Calculated properties

With r²SCAN+D4, we obtain for rocksalt silver fluoride in Fm-3m an a-axis lattice constant of 4.900 angstrom. Experimentally, AgF (Fm-3m) has a = 4.92 Å (cF8).